germanium monovacancy near the interface of Al<sub>2</sub>O<sub>3</sub> with the (001) face of germanium, 0.6 Å into the Ge from interface 1, the upper (001) face of Ge against Al2O3, at a site bonded to 2 Ge + 2 O | HSE (remark: one site in one model; a metastable level; the defect moves or rebonds away from this site; its rebonding leaves an atom further out short of a bond; not converged with the cell's size; this method missed its lab check; includes rebonding) | vertical level above valence band of Ge (charge -4 to -3): 0.71 eV | mass-weighted displacement ΔQ between the charge states (-3/-4): 8.9 amu^½ Å